First-principles data

| Compound | System | Functional | Remark | Infrared intensity (per cell, field normal to the surface) [km/mol] |
|---|---|---|---|---|
| OH-terminated α-cristobalite SiO2(101) with 4.9 single Si-OH groups per nm² | band of the Si-O stretch of OH bonded to Si (the lower in wavenumber of 2 such; one mode per cell) at the reacting site before the step O-Hf(C5H5)(NMe2)2* → O-HfH(C5H5)(NMe2)* + MeN=CH2 (earlier: HfCp(NMe2)3 binds at O-H and loses NMe2 as HNMe2), 1.6 nm² cell | PBEsol | not checked against measurements | 33 |
| bare Rh(111) | band of the antisymmetric C-H stretch of CH3 bonded to N (2 modes per cell) at the reacting site before the step NMe2* + H* → HNMe2 (earlier: HNMe2 dissociates at a bond to H), 1.0 nm² cell | r2SCAN+rVV10 | not checked against measurements | 0.0 |
| otherwise H-covered Si(110) | band of the scissor of SiH2 bonded to C and Ge (one mode per cell) at the reacting site after the step SiH3CH3(g) → SiH2CH3* + H* (at two bonded surface atoms (bare Ge and bare Ge)), 1.3 nm² cell | r2SCAN+rVV10 | not checked against measurements; the product may have lower forms | 0.1 |
| (10-10)-oriented β-Si3N4 with 4.5 NH2 and 4.5 NH surface species per nm² | band of the symmetric C-H stretch of CH3 bonded to N (the higher in wavenumber of 2 such; 3 modes per cell) at the reacting site after the step N-H* + Hf(NMe2)4 → N-Hf(NMe2)3* + HNMe2, 1.3 nm² cell | rev-vdW-DF2 | not checked against measurements; the product may have lower forms | 140 |